compound & space group & case & theory & remark & result \\
\hline
substitutional Co at a site 0.7 Å below the Ru(10-10) surface & - & - & r2SCAN+rVV10 on rescaled rev-vdW-DF2 geometries & the same calculation in rev-vdW-DF2 missed its lab check on pure metals; its moment differs between functionals, so its structure may too; reference state: its moment differs between functionals, so its structure may too; reference state: a lower magnetic state may have been missed & solute segregation energy (zero at the corresponding site 4.6 Å deep, negative where this site is more stable) -0.41 eV \\
Ag & Fm-3m & Ir on Ag's site at the coherent twin boundary on (111) & RPBE on rescaled r2SCAN geometries (VASP) & not checked against measurements & E_seg at the site nearest the fault plane, negative for binding 0.024 eV; minimum segregation energy among sites near the fault, negative if attractive 0.017 eV \\
CdSe & P63mc, no. 186 & S replacing Se at the I2 fault, (0001) plane,, q = 0 & HSE06 on r2SCAN geometries (VASP) & not checked against measurements & E_seg at the site nearest the fault plane, negative for binding 0.007 eV; minimum segregation energy among sites near the fault, negative if attractive 0.002 eV \\
Pt & Fm-3m, no. 225 & H interstitial at the (111) CTB & RPBE on r2SCAN geometries & not checked against measurements & segregation energy at the lowest-energy site in the fault (negative = bound) -0.058 eV \\
InN & P63mc, no. 186 & Na_i at the (10-10) IDB*, q = +1 & r²SCAN & not checked against measurements & segregation energy at the lowest-energy site in the fault (negative = bound) -0.655 eV \\
Sn in place of one Al atom 2.9 Å below the Al-terminated NiAl(100) surface & - & - & rev-vdW-DF2 & this method missed its lab check on pure metals & solute segregation energy (zero at the corresponding site 5.7 Å deep, negative where this site is more stable) -0.10 eV \\
(0001) face of titanium with one niobium atom incorporated substitutionally in its first atomic layer & - & - & BEEF-vdW on rescaled rev-vdW-DF2 geometries & the same calculation in rev-vdW-DF2 missed its lab check on pure metals; magnetic, but relaxed without spin; reference state: magnetic, but relaxed without spin & solute segregation energy (zero at the corresponding site 4.5 Å deep, negative where this site is more stable) 0.03 eV \\
one sulfur atom incorporated substitutionally on the titanium sublattice 1.0 Å beneath the C49-TiSi2(021) surface terminated by silicon & - & a < c < b axis convention, S leaves the site on relaxation & r2SCAN+rVV10 on rescaled rev-vdW-DF2 geometries & the same calculation in rev-vdW-DF2 missed its lab check on pure metals; the real surface would probably be partly covered by its own adatoms; metastable, as the impurity lies lower away from the site; reference state: metastable, as a structure with a displaced host atom lies lower & solute segregation energy (zero at the corresponding site 4.5 Å deep, negative where this site is more stable) -2.07 eV \\
Pd in place of one Co atom 0.1 Å below the Co/Si-terminated CoSi(100) surface & - & - & RPBE on rescaled rev-vdW-DF2 geometries & the same calculation in rev-vdW-DF2 missed its lab check on pure metals & solute segregation energy (zero at the corresponding site 4.3 Å deep, negative where this site is more stable) -1.32 eV \\